Calculated properties

When Ga₄AlAsSb₄ in R3m is calculated with DFT-PBEsol, the atomic volume is 27.5 Å^3/atom.
When MgCdSc8Zr2 in I4/mmm (+0.8% biaxial strain in the (110) plane) is calculated with DFT-HSE06, the atomic volume is 24.2 Å^3/atom.
When MgCu₂SiS₂Te₂ in C2 is calculated with PET-OMAD-S (machine-learned potential), the atomic volume is 22.3 Å^3/atom.
When MoZn₃Ga₃ in R3̄m is calculated with PET-MAD-S 1.6 (machine-learned potential), the atomic volume is 15.9 Å^3/atom.
We ran DFT-HSE06 on InGa₄P₃Sb₂ in R3m (under biaxial strain of -1.5% in the (0001) plane) and found that its atomic volume is 24.2 Å^3/atom.
We ran DFT-r2SCAN on half-Heusler VFeSb (+1% uniaxial strain parallel to [001]) and found that its atomic volume is 15.9 Å^3/atom.
We ran DFT-HSE06 on ZrSc2Pt3Pd3In3 in Imm2 and found that its atomic volume is 17.6 Å^3/atom.
We ran r²SCAN+SOC on AgScAu₂Si₂ in Amm2 and found that its atomic volume is 17.5 Å^3/atom.